First-principles data

compound  case  theory  remark  interlayer gap Δz between the interfacial atomic planes [Å]  electrostatic potential offset between vacuum plateaus (top minus bottom) [mV]  rigid-layer shear mode frequency [cm-1]  rigid-layer LBM frequency [cm-1]  energy spacing between the highest and second-highest valence bands at K [meV]  V_top − V_bottom (mean electrostatic potential at each layer's atoms) [mV]
AbA-BcB-stacked parallel H-MoTe2 bilayer  stacking sequence read from the bottom up, capital letters denote anions  LDA  not checked against measurements  3.329  -69.5  18.2  25.3  84  -64.5